We ran r2SCAN meta-GGA on amorphous Al55Lu30Si9Hf6 oxide (remark: a learned potential made the glass) and found that its static dielectric constant is 9.67. When melt-quenched amorphous Hf27.9Ta3Si2O67.2 is calculated with r2SCAN meta-GGA (remark: a learned potential made the glass), the static dielectric constant is 18.8. We ran r2SCAN meta-GGA on amorphous La52Hf48 oxide (remark: a learned potential made the glass) and found that its static dielectric constant is 21.4. We ran r2SCAN meta-GGA on amorphous B55Al24Ge12Si9 oxide (remark: a learned potential made the glass) and found that its static dielectric constant is 4.65. When amorphous Y36Zr35La29 oxide is calculated with r2SCAN meta-GGA (remark: a learned potential made the glass), the static dielectric constant is 22.0. We ran r2SCAN meta-GGA on amorphous Sn78In11Mg11 oxide (remark: a learned potential made the glass) and found that its static dielectric constant is 14.5. We ran r2SCAN meta-GGA on amorphous B44Si42Zr14 oxynitride with 47% N (remark: a learned potential made the glass) and found that its static dielectric constant is 7.48. When melt-quenched amorphous Si–Y–B–O–N (22.3 at.% Si, 16.3 at.% Y, 2 at.% B, 33.8 at.% O and 25.5 at.% N) is calculated with r2SCAN meta-GGA (remark: a learned potential made the glass), the static dielectric constant is 12.8. When melt-quenched amorphous GeSiTe (atomic ratio Ge:Si:Te = 29:19:52) is calculated with r2SCAN meta-GGA (remark: a learned potential made the glass), the static dielectric constant is 20.9. We ran r2SCAN meta-GGA on melt-quenched amorphous Hf17.7Al12.9Ta4.2O65.2 (remark: a learned potential made the glass) and found that its static dielectric constant is 15.3. We ran r2SCAN meta-GGA on melt-quenched amorphous B17.6Si10.9P6.7O64.9 (remark: a learned potential made the glass) and found that its static dielectric constant is 3.90. We ran r2SCAN meta-GGA on melt-quenched amorphous Al15Sn12.7In9.7O62.5 (remark: a learned potential made the glass) and found that its static dielectric constant is 13.1. We ran r2SCAN meta-GGA on melt-quenched amorphous Hf18.9Pb6.8Ge6Zr3.9O64.4 (remark: a learned potential made the glass) and found that its static dielectric constant is 17.6. When melt-quenched amorphous Si:H (66 at.% Si and 34 at.% H, ρ = 2.067 g/cm³) is calculated with r2SCAN meta-GGA (remark: a learned potential made the glass), the static dielectric constant is 12.5. When melt-quenched amorphous Hf18.3Zr11.9La3.7O66 is calculated with r2SCAN meta-GGA (remark: a learned potential made the glass), the static dielectric constant is 19.9. We ran r2SCAN meta-GGA on melt-quenched amorphous Hf20.8Al15.1O64.2 (remark: a learned potential made the glass) and found that its static dielectric constant is 16.1. We ran r2SCAN meta-GGA on amorphous Zr39Al31Hf30 oxide (remark: a learned potential made the glass) and found that its static dielectric constant is 17.8. When melt-quenched amorphous Ge25.1Ta7.1O67.8 is calculated with r2SCAN meta-GGA (remark: a learned potential made the glass), the static dielectric constant is 6.95. We ran r2SCAN meta-GGA on amorphous Zr68Al17Si15 oxide (remark: a learned potential made the glass) and found that its static dielectric constant is 18.8. We ran r2SCAN meta-GGA on melt-quenched amorphous Hf31.1Lu2.7O66.2 (remark: a learned potential made the glass) and found that its static dielectric constant is 18.6. When melt-quenched amorphous B28.2Ca8.6Si4.1O59.1 is calculated with r2SCAN meta-GGA (remark: a learned potential made the glass), the static dielectric constant is 5.79. We ran r2SCAN meta-GGA on amorphous Al65Ti19Sr16 oxide (remark: a learned potential made the glass) and found that its static dielectric constant is 11.2. When melt-quenched amorphous Si–Mg–O–N (33.5 at.% Si, 8.9 at.% Mg, 20.7 at.% O and 36.8 at.% N) is calculated with r2SCAN meta-GGA (remark: a learned potential made the glass), the static dielectric constant is 8.22. When melt-quenched amorphous SnGeAsSe (atomic ratio Sn:Ge:As:Se = 15:13:22:50) is calculated with r2SCAN meta-GGA (remark: a learned potential made the glass), the static dielectric constant is 19.8. We ran r2SCAN meta-GGA on melt-quenched amorphous Zr–Mg–La–O–N (24.7 at.% Zr, 12.5 at.% Mg, 6.1 at.% La, 28.4 at.% O and 28.4 at.% N) (remark: a learned potential made the glass) and found that its static dielectric constant is 25.9. We ran r2SCAN meta-GGA on amorphous La53Si47 oxide (remark: a learned potential made the glass) and found that its static dielectric constant is 14.9. When melt-quenched amorphous B25P10.7O64.3 is calculated with r2SCAN meta-GGA (remark: a learned potential made the glass), the static dielectric constant is 4.14. We ran r2SCAN meta-GGA on melt-quenched amorphous In24.5W7.3Mg4.8O63.4 (remark: a learned potential made the glass) and found that its static dielectric constant is 15.7. We ran r2SCAN meta-GGA on amorphous Ga92In8 oxide (remark: a learned potential made the glass) and found that its static dielectric constant is 12.2. We ran r2SCAN meta-GGA on melt-quenched amorphous GeAsTe (atomic ratio Ge:As:Te = 24:38:38) (remark: a learned potential made the glass) and found that its static dielectric constant is 21.4. We ran r2SCAN meta-GGA on amorphous Hf52Zr31Ta17 oxide (remark: a learned potential made the glass) and found that its static dielectric constant is 20.7. When melt-quenched amorphous Hf25.1Sc6.2Si3.1O65.6 is calculated with r2SCAN meta-GGA (remark: a learned potential made the glass), the static dielectric constant is 17.3.